Calculated properties

[transition-state theory on ωB97M-V//r²SCAN+rVV10] amorphous SiO₂ film surface with an areal OH density of 4.1/nm², reaction O-H* + HfCp(NMe2)3 → O-Hf(C5H5)(NMe2)2* + HNMe2 (HfCp(NMe2)3 = (cyclopentadienyl)tris(dimethylamido)hafnium) at a full inhibitor layer of pivalic acid (bound by tBuCOOH + OH* → C5H9O2* + H2O; 2.8 per nm²), 10 Pa gas pressure, 1.45 nm² cell (remark: not checked against measurements; a spectator ligand has slipped on or left its metal; one patch of a glass that a learned potential made; the slab has a lower form; with estimated vibrations): Arrhenius activation energy for reaction from the adsorbed state (250 °C) = 1.40 eV, log10 of the rate constant from the adsorbed state in s⁻¹ at 250 °C = -4.4, log10(k_−1/s⁻¹) for the reverse step at 250 °C = 7.9, log10 of the fraction of impinging molecules that react at 250 °C = -14.3
[DFT (r2SCAN)] monoclinic HfO₂, substitutional C impurity at the O site, charge state -2, at the O site coordinated by 4 Hf at 2.14–2.25 Å (remark: such values missed their lab check): initial-state ΔBE(O 1s) vs. defect-free crystal (single atom at r = 2.6 Å from defect center) = -0.69 eV, initial-state O 1s core-level binding-energy shift relative to the perfect crystal (single atom 2.7 Å from the defect center, lower value of the 2 inequivalent sites at that distance) = -0.60 eV, O 1s BE shift vs. defect-free bulk in the initial-state approximation (single atom 2.7 Å from the defect centre, higher-valued of 2 environments at this distance) = -0.52 eV, O 1s core-electron binding energy shift ΔCEBE referenced to defect-free bulk (initial-state model, mean of 2 atoms at a distance of 2.8 Å from the defect centre) = -0.52 eV, mean O 1s BE shift vs. defect-free bulk in the initial-state approximation (2 atoms 3.0 Å from the defect centre, lower-valued of 2 groups at this distance) = -0.47 eV, O 1s BE shift vs. defect-free bulk in the initial-state approximation (single atom 3.0 Å from the defect centre, higher-valued of 2 environments at this distance) = -0.40 eV
[RPBE//rev-vdW-DF2] reaction Sc(acac)* → Sc(CH3C(O)CHC(CH2)O)* + H* on Sc/Si-terminated ScSi(010) (axes c < a < b), acac: acetylacetonate (remark: the program warned about an electronic state; the barrier may be too low, as DFT didn't follow the whole path): energy barrier for the surface reaction from the adsorbed initial state = 0.98 eV
[DFT (r2SCAN)] In-Ga-Zn oxide (amorphous, 2:1:2 metal atomic ratio), O atom (bonded to 2 In, 1 Ga and 1 Zn; 3.78 Å from the defect) at an O vacancy holding two H (charge +2; as one H on metal and a hydroxyl; the missing O was bonded to 1 In, 1 Ga and 2 Zn; nearest metals Zn at 1.8 Å, Zn at 2.0 Å, Ga at 2.2 Å, In at 2.9 Å and Zn at 3.3 Å) (remark: not checked against measurements; a learned potential made the glass; without the cell's charged background, about 0.2 eV higher per unit of positive charge; with the core hole its sign may differ): initial-state contribution to the O 1s binding energy shift from the average over O atoms in the defect-free film = 0.38 eV, defect-induced initial-state shift in the O 1s binding energy of the same atom = 0.00 eV